Computed values

Within TASK, an oxygen vacancy near the a-SiO2/β-Ga2O3(-201) interface (0.4 Å into the amorphous SiO2 from interface 2, at a site bonded to 2 Ga + 1 Si) (remark: one site in one model; shallow levels aren't counted) is found to have a lowest-formation-energy charge state, EF at VBM of β-Ga2O3 of 2 e and a stable charge with the Fermi level at the CBM of β-Ga2O3 of 0.00 e.
Within r2SCAN meta-GGA, an O vacancy with added H near the interface of amorphous Al2O3 on β-Ga2O3(-201) (0.7 Å into the amorphous Al2O3 from interface 2) (remark: one site in one model; shallow levels aren't counted; the passivant doesn't stay bonded at the defect; its depth differs with its charge) is found to have a lowest-formation-energy charge state, EF at VBM of β-Ga2O3 of 3 e and a stable charge with the Fermi level at the CBM of β-Ga2O3 of 1 e.